First-principles data

1. AuIrS2 (#15): r2SCAN mean Bader charge (Au) 0.17 e, mean Bader charge (Ir) 0.62 e, mean Bader charge (S) -0.39 e
2. BaTaVO6 (#143): r2SCAN mean Bader charge (Ba) 1.71 e, mean Bader charge (Ta) 2.94 e, mean Bader charge (V) 2.35 e, mean Bader charge (O) -1.17 e
3. Ti2IrPdCu2In2 (#115): r2SCAN mean Bader charge (Ti) 1.44 e, mean Bader charge (Ir) -1.71 e, mean Bader charge (Pd) -1.18 e, mean Bader charge (Cu) -0.33 e, mean Bader charge (In) 0.33 e
4. ZrTi3Fe4 (P4/mmm): r2SCAN mean Bader charge (Zr) 1.21 e, mean Bader charge (Ti) 1.18 e, mean Bader charge (Fe) -1.19 e